{"compound": "gas-phase reaction NbCl5(PMe3) → NbCl5 + PMe3", "method": "PBE0-D3(BJ)", "Nb-P distance to the leaving ligand in the reactant [Å]": 2.696, "total Wiberg-Mayer bond order to the leaving ligand": 0.48, "relaxed force constant of the bond that breaks [N/m]": 108, "Bader charge on the leaving ligand in the reactant [e]": 0.25, "electronic dissociation energy to unrelaxed fragments [kJ/mol]": 186}